Computed values

Compound; Space group; Case; Functional; Remark; Result
tetragonal Ni4AuIn3; P4/mmm, #123; -; r²SCAN+rVV10; -; average DOS within approximately ±0.2 eV of the Fermi level 0.503 states/eV per atom
tetragonal SrAu2MgSn; I-4m2, #119; in the SrAu2ZnSn lattice; vdW-DF2; doubtful: it relaxed to a cell whose proportions differ from the given one's by over 8%; average DOS within approximately ±0.2 eV of the Fermi level 0.594 states/eV per atom
hexagonal YCdSi; P-62m, #189; in the YAgSi lattice; LDA (VWN); -; average DOS within approximately ±0.2 eV of the Fermi level 0.708 states/eV per atom
orthorhombic V5Al; Cmmm, #65; 5 GPa; WC; -; average DOS within approximately ±0.2 eV of the Fermi level 0.993 states/eV per atom
tetragonal NbCoGa2; P4/mmm, #123; -; OFR2; -; "average DOS within approximately ±0.2 eV of the Fermi level 0.422 states/eV per atom; mean Fermi speed 4.985 10⁵ m/s; spin polarization near the Fermi level 8.14 %; maximum spin magnetic moment on a single atom 0.589 μ_B"
TiPd2; I4/mmm; -; LDA+SOC; -; "average DOS within approximately ±0.2 eV of the Fermi level 0.727 states/eV per atom; mean Fermi speed 3.076 10⁵ m/s"
tetragonal TiNbSi; P4/nmm, #129; -; r²SCAN; -; average DOS within approximately ±0.2 eV of the Fermi level 0.522 states/eV per atom
trigonal BaSi2; P-3m1, #164; shear strain of +3.6% between the [0001] and [1-100] directions; GGA-PBEsol; -; "average DOS within approximately ±0.2 eV of the Fermi level 0.381 states/eV per atom; mean Fermi speed 5.726 10⁵ m/s; direction-averaged Drude plasma frequency 4.111 eV; mean ρ0 × λ over crystal directions 20.20 10⁻¹⁶ Ω m²; strain-induced change in total energy 5.176 meV per atom; tangential stress 1.886 GPa"
tetragonal SrMgAgSn2; I-4m2, #119; +3% strain applied along the [001] axis; HSE; -; "average DOS within approximately ±0.2 eV of the Fermi level 0.198 states/eV per atom; strain-induced change in total energy 5.980 meV per atom; uniaxial tensile stress (negative in compression) 2.338 GPa"
tetragonal PdCuIn4; I422, #97; -; GGA-PBEsol; doubtful; average DOS within approximately ±0.2 eV of the Fermi level 0.385 states/eV per atom
trigonal Sn3Se4Te2; P3m1, #156; 3 GPa; HSE06+D3(BJ); -; average DOS within approximately ±0.2 eV of the Fermi level 0.095 states/eV per atom
AlB3As4; R3m; at 16 GPa; r²SCAN; -; average DOS within approximately ±0.2 eV of the Fermi level 0.085 states/eV per atom